{"formula": "TlHgInCl6", "sg": "P312", "case": "Li_i (q = 0) defect, 27-atom cell", "xc": "DFT-HSE06", "remark": "doubtful", "net spin moment of the cell [μB]": 1, "largest spin moment on one atom [μB]": 0.145}
{"formula": "double perovskite Sr2AlNbO6", "case": "Ga_Nb defect, 1 in 4", "xc": "DFT-PBEsol", "remark": "doubtful: the moment doesn't fit the electron count, so bands are partly filled on this k-mesh", "net spin moment of the cell [μB]": 1.257, "largest spin moment on one atom [μB]": 0.102}
{"formula": "CaPS3", "sg": "P2_1/c", "case": "C_P defect, 1 in 8", "xc": "r²SCAN+rVV10", "net spin moment of the cell [μB]": 1, "largest spin moment on one atom [μB]": 0.226}
{"formula": "2H beta-GaSe", "case": "Ru_Ga defect, 1 in 16", "xc": "r²SCAN+D3(BJ)-ATM", "net spin moment of the cell [μB]": 1, "largest spin moment on one atom [μB]": 0.652}
{"formula": "Cs5HBr4", "sg": "Fmmm", "case": "Se_Br defect (site 2 of 2), 1 in 12", "xc": "vdW-DF", "remark": "doubtful: the moment doesn't fit the electron count, so bands are partly filled on this k-mesh", "net spin moment of the cell [μB]": 0.792, "largest spin moment on one atom [μB]": 0.648}
{"formula": "kesterite Cu2ZnGeS4", "sg": "I-4", "case": "P_Ge defect, 1 in 5", "xc": "DFT-r2SCAN", "net spin moment of the cell [μB]": 0.992, "largest spin moment on one atom [μB]": 0.142}
{"formula": "Fe2AlGe", "sg": "Fm-3m", "case": "Co_Fe defect, 1 in 16", "xc": "DFT-PBEsol", "remark": "doubtful", "net spin moment of the cell [μB]": 0.000}
{"formula": "gurimite (Ba3V2O8)", "case": "Zr_Ba defect (6-fold site), 8.33% Zr", "xc": "LC-ωPBE", "net spin moment of the cell [μB]": 2}
{"formula": "MgTe", "sg": "F-43m", "case": "Ge_Te defect, 1 in 16", "xc": "RS-DDH", "net spin moment of the cell [μB]": 2, "largest spin moment on one atom [μB]": 0.554}
{"formula": "Mg2BiAsO6", "sg": "Cmcm", "case": "P substituting for O (3-fold site), 8.33% P", "xc": "DFT-PBEsol", "remark": "doubtful: the k-mesh, or the interpolation on it, may be too coarse", "net spin moment of the cell [μB]": 0.500, "largest spin moment on one atom [μB]": 0.189}
{"formula": "Sr2SnO4", "sg": "P4_2/ncm", "case": "vanadium dopant on a Sn site, 1 in 4", "xc": "PBEsol+SOC", "net spin moment of the cell [μB]": 1.001, "largest spin moment on one atom [μB]": 0.931, "largest orbital moment on one atom, in size [μB]": 0.055}
{"formula": "K2CdPbO4", "sg": "P2/m", "case": "neutral K vacancy (site 2 of 2), 32-atom cell", "xc": "DFT-PBEsol", "net spin moment of the cell [μB]": 0.999, "largest spin moment on one atom [μB]": 0.110}